Simulation summary

free-standing (101)-oriented anatase TiO2 film (I41/amd, 6 cation layers thick), unterminated 2×1 slab cell, 39 Å², 1 Ce replacing Ti, dopants in the middle of the slab / one-shot HSE06 on r2SCAN+rVV10 orbitals and geometries (remark: not checked against measurements; the k-mesh can miss a band edge) / ionisation energy I measured to the upper of the slab's two vacuum levels: 8.36 eV / lower of the two faces' vacuum levels minus the valence band edge energy: 8.32 eV
surface reaction (CH3)3CNH2_ads → CH3C(CH2)(CH3)NH2_ads + H_ads on Mo(110) with 5.3 × 10¹⁴ cm⁻² of preadsorbed Br, cell cross-section 1.12 nm^2 / harmonic transition-state theory on r2SCAN+rVV10//rev-vdW-DF2 (remark: the same calculation in rev-vdW-DF2 missed its lab check on clean surfaces' barriers; the layer rearranges into a higher form than its reference, and a lower one may exist; any barrier to entering the layer is left out; may be too fast, as any rise to the separated fragments isn't counted) / log10 of the reactive sticking coefficient at 300 °C, neglecting site blocking by the layer: -2.1
Si nitride Si-N bond cleavage by H2F3⁻ (SiH(OH)2-NHSiH3 cluster, aqueous phase), associative pathway, 3 additional explicit waters, etchant concentration 1 mol/L / ωB97M-V/SMD//B3LYP-D4 (remark: this method missed its lab check) / ΔG of the reactant complex vs. separated reactants (25 °C): 18.0 kJ mol⁻¹ / Gibbs free energy of the first transition state (Si-F bond formation and H transfer) relative to the separated reactants at 25 °C: 46.7 kJ mol⁻¹ / G(adduct intermediate) − G(separated reactants) at 25 °C: -13.8 kJ mol⁻¹ / product-complex free energy at 25 °C, referenced to the free reactants: -40.4 kJ mol⁻¹
N adatom on clean amorphous Al2O3, coverage of 0.90 nm⁻² / RPBE-D3//r2SCAN+rVV10 (remark: not checked against measurements; one small patch, and a learned potential made the glass) / adsorption energy (negative if bound): -1.38 eV / adsorption energy relative to ½ N2: 3.68 eV
Ru2Al3 in I4/mmm, No. 139, Fe_Ru defect, Δμi ≤ 0 and vacancy E_f ≥ 0 as the only bounds on the rich limits, no limits from other compounds / optB86b-vdW on r2SCAN geometries (remark: not checked against measurements) / solution energy of Fe under Ru-rich conditions, relative to bulk Fe: 1.24 eV / solution energy of Fe under Al-rich conditions, relative to bulk Fe: -0.43 eV
HCOOH* dissociating to CHOH* + O* on Ru(0001) at 1.9 chd/nm², 1.59 nm² cell, chd: 1,3-cyclohexadiene / harmonic transition-state theory on optB88-vdW//rev-vdW-DF2 (remark: the same calculation in rev-vdW-DF2 missed its lab check on clean surfaces' barriers; any barrier to entering the layer is left out) / log10 of the reactive sticking coefficient at 300 °C, neglecting site blocking by the layer: -3.2
SiH(NMe2)3 adsorbed on hydroxylated bixbyite In2O3(111), with 3.4 bridging OH per nm², coverage 0.56 per nm², reacted: split into SiC4H12N2 (on O) and C2H7N (unbound), 1 Si-H and 1 Si-N bonds opened and 1 N-H bond formed / rev-vdW-DF2//r2SCAN+rVV10 (remark: not checked against measurements; electrons probably enter the slab's conduction band, so it's sensitive to the cell and method; other products may be lower) / ΔE_ads, reactive, from the gas phase (exothermic < 0): -2.32 eV
carborundum (SiC) in F-43m, No. 216, under (110)[1-10] shear, all other stress components relaxed / r²SCAN / true stress in shear at 1.4% strain: 1.97 GPa / true stress in shear at 3.5% strain: 4.89 GPa / true stress in shear at 7% strain: 9.64 GPa / true stress in shear at 10.5% strain: 14.1 GPa / true stress in shear at 14% strain: 18.2 GPa / true stress in shear at 17.5% strain: 22.1 GPa
amorphous SiO2 surface with OSiMe3 and OH densities of 2.1 and 2.1 nm⁻², respectively, C atom (in C7H6O; bonded to H, O and C, and to C of the surface) of reacted benzaldehyde (turned into C8H9O (with CH3 from the slab, on Si)), surface coverage 0.69 nm⁻² / PBEsol ΔSCF on r2SCAN+rVV10 geometries (remark: not checked against measurements; one small patch, and a learned potential made the glass; the surface is metastable, as it has a lower form; other products may be lower) / core-level C 1s binding-energy shift (relative to C bonded to H, O and C in gaseous benzaldehyde): -1.54 eV
amorphous Ga-Zn oxide (Ga:Zn = 1:1), O atom (bonded to 1 Ga and 2 Zn; 3.10 Å from the defect) at an O vacancy holding one H (charge -1; as H on metal; the missing O was bonded to 2 Ga and 1 Zn; nearest metals Ga at 1.7 Å, Ga at 2.0 Å, Zn at 2.2 Å, Ga at 3.6 Å and Ga at 3.6 Å) / r²SCAN (remark: not checked against measurements; a learned potential made the glass; metals trap two of the electrons; without the cell's charged background, about 0.2 eV higher per unit of positive charge; with the core hole its sign may differ) / initial-state O 1s core-level shift (CLS) from the mean O binding energy in the defect-free film: -0.81 eV / O 1s binding energy shift in the initial-state approximation, relative to the same atom without the defect: -0.20 eV
reaction H2O* + O* → 2 OH* on Ni-terminated δ-Ni2Si(100) (axes b < a < c) precovered with 15.3 Si per nm², cell cross-section 1.05 nm^2 / harmonic transition-state theory on r2SCAN+rVV10//rev-vdW-DF2 (remark: the same calculation in rev-vdW-DF2 missed its lab check on clean surfaces' barriers) / 300 °C reverse rate constant per site at unit coverages, log10(k/s⁻¹): 10.5
the aqueous cleavage of the Ge-Si bond of Ge(SiH3)(OH)2-SiH3 (a cluster model of SiGe) by HF, 6 further explicit waters, etchant at 1 mol/L, associative path / r2SCAN-D4/SMD//B3LYP-D4 (remark: this method missed its lab check) / product-complex free energy at 25 °C, referenced to the free reactants: -10.9 kJ mol⁻¹
perovskite SrTiO3 with 6 Ba for Sr and 6 Hf for Ti in 8 formula units, one quasi-random cell, stress-free, space group Cm, pseudocubic axes a ≤ b ≤ c / PBEsol on r2SCAN+rVV10 geometries (remark: not checked against measurements) / mean Z*aa(Sr): 2.63 e / mean Born effective charge Z*bb of Sr: 2.63 e / avg. Sr Born effective charge (BEC, cc component): 2.57 e / mean Z*aa(Ba): 2.74 e / mean Born effective charge Z*bb of Ba: 2.74 e / avg. Ba Born effective charge (BEC, cc component): 2.77 e
cobalt metal (Co) in Fm-3m, No. 225, under uniaxial tension along [111], all other stress components relaxed / GGA-PBEsol (remark: past the first instability in PBEsol) / minimum eigenvalue of the acoustic tensor at 12.5% tensile strain: 26.0 GPa / minimum eigenvalue of the acoustic tensor at 20% tensile strain: -0.3 GPa
TaBr on Si-precovered (15.7 nm⁻²), Si-terminated TaSi2(10-12), cell cross-section 1.53 nm^2 / rev-vdW-DF2 (remark: the layer has a lower arrangement that the search missed; the layer is metastable) / d_min(Ta–Si), adsorbate Ta to surface Si: 2.51 Å / shortest adsorbate-surface Ta-Ta bond length: 3.27 Å / adsorbate Ta–Br bond length: 2.51 Å
amorphous indium gallium zinc oxide (In:Ga:Zn = 1:3:2 in atomic ratio) with interstitial fluorine / HSE06 (remark: a learned potential made the glass; not checked against measurements; a lower hop is often missed; one hop doesn't show how mobile it is) / spread (standard deviation) across sites of the lowest one-hop diffusion barrier of F, charge -1: 0.32 eV